DFT results

1. pristine Cu(111) compared to a-SiO2 with a surface OH density of 4.1 per nm², initial uptake of tetrakis(dimethylamido)hafnium after the inhibitor 1,3-dimethylimidazol-2-ylidene (100 Pa; a full layer wherever it stays), P_prec = 10 Pa: transition-state theory on optB88-vdW//r2SCAN+rVV10 (no better than guessing on published processes) (remark: r2SCAN+rVV10 missed its lab check on sticking probabilities; first steps on ideal surfaces, not a film's selectivity; one patch of a glass that a learned potential made; the slab has a lower form; this approach missed its lab check on selectivity; uptake on Cu(111) is rough; uptake on SiO2 is rough) log10 of the uptake rate on Cu(111) over that on SiO2 (250 °C) -19.2, log10 of the uptake rate on Cu(111) over that on SiO2 (350 °C) -16.1